{"formula": "amorphous In-Ga-Zn oxide (In:Ga:Zn = 2:2:1)", "case": "O atom (bonded to 2 In and 1 Zn at 1.91 to 2.07 Å), defect-free, quenched sample 5", "xc": "r2SCAN with semicore states", "remark": "such values missed their lab check; a learned potential made the glass; the sign means little, as η is near 1", "¹⁷O quadrupole coupling constant (C_Q) [MHz]": 4.08}
{"formula": "a-InGaZnO (In:Ga:Zn = 3:2:1)", "case": "O atom (neighbours Ga at 1.92 Å (which has 5 O), In at 2.09 Å (5 O), In at 2.16 Å (6 O), In at 2.47 Å (5 O); 3.69 Å from the defect) at an O vacancy (charge +2; the missing O was bonded to 2 In and 2 Ga; nearest metals In at 2.2 Å, Ga at 2.2 Å, Ga at 2.3 Å, In at 2.4 Å and In at 3.0 Å)", "xc": "r²SCAN", "remark": "such values missed their lab check; a learned potential made the glass; includes a lasting rearrangement of the glass", "¹⁷O quadrupole coupling constant (C_Q) [MHz]": 3.16, "asymmetry parameter η of the electric field gradient tensor": 0.65}
{"formula": "amorphous GaZnO_x (Ga/Zn = 1/5)", "case": "O atom (bonded to 1 Ga and 3 Zn; 3.35 Å from the defect) at an O vacancy holding two H (charge 0; as two H on metals; the missing O was bonded to 2 Ga and 1 Zn; nearest metals Ga at 1.7 Å, Zn at 1.9 Å, Ga at 2.9 Å, Zn at 3.4 Å and Zn at 3.6 Å)", "xc": "LAK on r2SCAN geometries", "remark": "such values missed their lab check; a learned potential made the glass; includes a lasting rearrangement of the glass; the sign means little, as η is near 1", "¹⁷O quadrupole coupling constant (C_Q) [MHz]": 2.23}
{"formula": "amorphous In-Ga-Zn oxide (In:Ga:Zn = 2:1:1)", "case": "O atom (bonded to 2 In and 1 Zn; 3.77 Å from the defect) at interstitial H (charge +1; as a hydroxyl; nearest metals Zn at 2.3 Å, In at 2.6 Å, In at 2.7 Å, In at 2.9 Å and In at 2.9 Å)", "xc": "LAK on r2SCAN geometries", "remark": "such values missed their lab check; a learned potential made the glass", "¹⁷O quadrupole coupling constant (C_Q) [MHz]": 2.64}
{"formula": "InGaZnO4 in the amorphous state", "case": "O atom (bonded to 2 Ga and 2 Zn; 3.36 Å from the defect) at an O vacancy (charge +2; the missing O was bonded to 2 Ga and 1 Zn; nearest metals Ga at 2.3 Å, Zn at 2.4 Å, Ga at 2.4 Å, Ga at 3.1 Å and In at 3.5 Å)", "xc": "LAK on r2SCAN geometries", "remark": "such values missed their lab check; a learned potential made the glass", "¹⁷O quadrupole coupling constant (C_Q) [MHz]": 3.30}
{"formula": "amorphous InZnO_x (In/Zn = 2/1)", "case": "O atom (bonded to 1 In and 3 Zn; 2.05 Å from the defect) at interstitial H (charge +1; as a hydroxyl; nearest metals Zn at 2.4 Å, Zn at 2.5 Å, In at 2.6 Å, In at 2.7 Å and In at 2.9 Å)", "xc": "LAK on r2SCAN geometries", "remark": "such values missed their lab check; a learned potential made the glass", "¹⁷O quadrupole coupling constant (C_Q) [MHz]": -2.47}
{"formula": "amorphous In-Ga-Zn oxide (In:Ga:Zn = 4:2:3)", "case": "O atom (bonded to 1 In and 2 Zn; to 1 In and 3 Zn without the defect; 2.92 Å from the defect) at an O vacancy holding one H (charge +1; as H on metal; the missing O was bonded to 3 In and 1 Zn; nearest metals In at 2.1 Å, In at 2.3 Å, Zn at 2.3 Å, In at 2.4 Å and Zn at 3.2 Å)", "xc": "LAK on r2SCAN geometries", "remark": "such values missed their lab check; a learned potential made the glass", "¹⁷O quadrupole coupling constant (C_Q) [MHz]": 3.97}
{"formula": "a-InGaZnO (In:Ga:Zn = 1:4:1)", "case": "O atom (bonded to 1 In and 2 Ga; 2.96 Å from the defect) at an O vacancy (charge 0; the missing O was bonded to 3 Ga; nearest metals Ga at 1.4 Å, Ga at 1.6 Å, Ga at 2.1 Å, Ga at 2.8 Å and Ga at 3.4 Å)", "xc": "HSE06 on r2SCAN geometries", "remark": "such values missed their lab check; a learned potential made the glass", "¹⁷O quadrupole coupling constant (C_Q) [MHz]": 6.07}